When CH3C(CH)O* → CH3C(C)O* + H* on Mo(321) is calculated with harmonic transition-state theory on RPBE//rev-vdW-DF2, the 200 °C forward rate constant, log10(k/s⁻¹) is 9.5, the 300 °C forward rate constant, log10(k/s⁻¹) is 10.1, the 400 °C forward rate constant, log10(k/s⁻¹) is 10.5 and the log10(k_rev/s⁻¹) at 300 °C, per site at unit coverages is 3.3.
We ran harmonic transition-state theory on r2SCAN+rVV10//rev-vdW-DF2 on detachment of the CH2CHCHCHCHCH ring from Ru(cyclo[CH2CHCHCHCHCH])(CO)3* on Ru(0001), with the ring and Ru(CO)3 both remaining adsorbed (remark: the same calculation in rev-vdW-DF2 missed its lab check on barriers; the saddle is mainly another motion than the bond's breaking) and found that its 200 °C forward rate constant, log10(k/s⁻¹) is 11.7, its 300 °C forward rate constant, log10(k/s⁻¹) is 12.0, its 400 °C forward rate constant, log10(k/s⁻¹) is 12.2 and its log10(k_rev/s⁻¹) at 300 °C, per site at unit coverages is 2.7.
When *CH2CH → *CH2C + *H on t-MoSi2(112) (tetragonal phase, Si-terminated) is calculated with harmonic transition-state theory on rev-vdW-DF2 (remark: this method missed its lab check on barriers; the surface itself rearranges), the 200 °C forward rate constant, log10(k/s⁻¹) is 2.5, the 300 °C forward rate constant, log10(k/s⁻¹) is 4.1, the 400 °C forward rate constant, log10(k/s⁻¹) is 5.2 and the log10(k_rev/s⁻¹) at 300 °C, per site at unit coverages is 2.5.
We ran harmonic transition-state theory on optB88-vdW//rev-vdW-DF2 on Al(CH3)3Cl* → Al(CH3)2Cl* + CH3* on Al/Ni-terminated NiAl(110) (remark: the same calculation in rev-vdW-DF2 missed its lab check on barriers) and found that its 200 °C forward rate constant, log10(k/s⁻¹) is 11.5, its 300 °C forward rate constant, log10(k/s⁻¹) is 11.9, its 400 °C forward rate constant, log10(k/s⁻¹) is 12.2 and its log10(k_rev/s⁻¹) at 300 °C, per site at unit coverages is 8.7.
We ran harmonic transition-state theory on rev-vdW-DF2 on the reaction cyclo[CH(SiH3)CHCHCHCH]* → cyclo[CH(SiH2)CHCHCHCH]* + H* on Si/Ti-terminated C54-TiSi2(131) (axes a < b < c) (remark: this method missed its lab check on barriers) and found that its 200 °C forward rate constant, log10(k/s⁻¹) is 13.0, its 300 °C forward rate constant, log10(k/s⁻¹) is 13.0, its 400 °C forward rate constant, log10(k/s⁻¹) is 13.1 and its log10 γ at 300 °C, γ = reaction probability per gas-surface collision is 0.0.
When the reaction Ir(MeCp)(cod)* → Ir(cyclo[C(CH2)CHCHCHCH])(cod)* + H* on Ir(111) precovered with 1.2 (MeCp) per nm² (1.61 nm² cell, cod: 1,5-cyclooctadiene) is calculated with harmonic transition-state theory on RPBE//rev-vdW-DF2 (remark: may be too fast, as any rise to the separated fragments isn't counted; the reactant is unbound in this method, so this means little), the 200 °C forward rate constant, log10(k/s⁻¹) is 2.3, the 300 °C forward rate constant, log10(k/s⁻¹) is 4.1 and the 400 °C forward rate constant, log10(k/s⁻¹) is 5.4.
We ran harmonic transition-state theory on rev-vdW-DF2 on the reaction Rh(CH3C(O)CHC(CH2)O)(acac)2* → Rh(acac)2* + CH3C(O)CHC(CH2)O* on Rh(211) (acac: acetylacetonate) (remark: this method missed its lab check on barriers) and found that its 200 °C forward rate constant, log10(k/s⁻¹) is 6.5, its 300 °C forward rate constant, log10(k/s⁻¹) is 8.0, its 400 °C forward rate constant, log10(k/s⁻¹) is 9.0 and its log10(k_rev/s⁻¹) at 300 °C, per site at unit coverages is -0.4.
When the surface reaction CH3C(ads) → CH3(ads) + C(ads) on Ru/Si-terminated, CsCl-structured RuSi(110) is calculated with harmonic transition-state theory on optB88-vdW//rev-vdW-DF2 (remark: the same calculation in rev-vdW-DF2 missed its lab check on barriers), the 200 °C forward rate constant, log10(k/s⁻¹) is -5.3, the 300 °C forward rate constant, log10(k/s⁻¹) is -2.1, the 400 °C forward rate constant, log10(k/s⁻¹) is 0.1 and the log10(k_rev/s⁻¹) at 300 °C, per site at unit coverages is 4.5.
We ran harmonic transition-state theory on RPBE//rev-vdW-DF2 on the surface reaction SiCl2F_ads → SiCl2_ads + F_ads on NiSi(111), Ni/Si termination and found that its 200 °C forward rate constant, log10(k/s⁻¹) is 3.7, its 300 °C forward rate constant, log10(k/s⁻¹) is 5.2, its 400 °C forward rate constant, log10(k/s⁻¹) is 6.3 and its log10(k_rev/s⁻¹) at 300 °C, per site at unit coverages is 1.5.
When the reaction Al(acac)* → Al* + acac* on Al/Ir-terminated IrAl(110) (acac: acetylacetonate) is calculated with harmonic transition-state theory on RPBE//rev-vdW-DF2, the 200 °C forward rate constant, log10(k/s⁻¹) is -20.3, the 300 °C forward rate constant, log10(k/s⁻¹) is -14.6, the 400 °C forward rate constant, log10(k/s⁻¹) is -10.5 and the log10(k_rev/s⁻¹) at 300 °C, per site at unit coverages is 8.4.
When Al(CH3)ClI(ads) → Al(CH3)Cl(ads) + I(ads) on Al-terminated γ-TiAl(110) is calculated with harmonic transition-state theory on RPBE//rev-vdW-DF2, the 200 °C forward rate constant, log10(k/s⁻¹) is 11.9, the 300 °C forward rate constant, log10(k/s⁻¹) is 12.0, the 400 °C forward rate constant, log10(k/s⁻¹) is 12.0, the log10(k_rev/s⁻¹) at 300 °C, per site at unit coverages is 11.2 and the log10 γ at 300 °C, γ = reaction probability per gas-surface collision is 0.0.
We ran harmonic transition-state theory on optB88-vdW//rev-vdW-DF2 on the reaction CH3NCCH* → CH2NCCH* + H* on Al/Co-terminated CoAl(110) (remark: the same calculation in rev-vdW-DF2 missed its lab check on barriers) and found that its 200 °C forward rate constant, log10(k/s⁻¹) is 6.7, its 300 °C forward rate constant, log10(k/s⁻¹) is 7.8, its 400 °C forward rate constant, log10(k/s⁻¹) is 8.6 and its log10(k_rev/s⁻¹) at 300 °C, per site at unit coverages is 6.1.
We ran harmonic transition-state theory on rev-vdW-DF2 on the reaction Al(acac)(CH3)2* → Al(CH3)2* + acac* on Al-terminated RuAl(100) (acac: acetylacetonate) (remark: this method missed its lab check on barriers; DFT didn't follow the whole path) and found that its 200 °C forward rate constant, log10(k/s⁻¹) is -7.3, its 300 °C forward rate constant, log10(k/s⁻¹) is -3.4, its 400 °C forward rate constant, log10(k/s⁻¹) is -0.7, its log10(k_rev/s⁻¹) at 300 °C, per site at unit coverages is 10.0 and its log10 γ at 300 °C, γ = reaction probability per gas-surface collision is -0.8.
We ran harmonic transition-state theory on rev-vdW-DF2 on AlH(CH3)2Cl* + ScCl2* → AlH(CH3)Cl* + Sc(CH3)Cl2* on Al3Sc(111) (Al/Sc termination) (remark: this method missed its lab check on barriers; the saddle is only one stage's, and another may be higher; the barrier may be too low, as DFT didn't follow the whole path; DFT didn't follow the whole path) and found that its log10 k_fwd (s⁻¹ per site, unit coverages) at 200 °C is 8.0, its log10 k_fwd (s⁻¹ per site, unit coverages) at 300 °C is 8.6, its log10 k_fwd (s⁻¹ per site, unit coverages) at 400 °C is 9.1 and its log10(k_rev/s⁻¹) at 300 °C, per site at unit coverages is 8.3.